DFT results

compound & space group & system & method & result \\
\hline
Ca$_{3}$SF$_{3}$ & R-3 & absolute temperature 300 K & r2SCAN meta-GGA & κ$_{L}$,a 4.0 W/(m·K); b-direction phonon thermal conductivity k$_{ph}$ 4.0 W/(m·K); lattice thermal conductivity along [001] 4.5 W/(m·K) \\
BiCoO(AsO4) & P-1 & - & HSE06 hybrid DFT & high-frequency dielectric constant 4.06; index of refraction 2.01; refractive index anisotropy (Δn) 0.091; reflectivity below the band gap 0.113; α$_{e}$ 12.9 Å³ per formula unit \\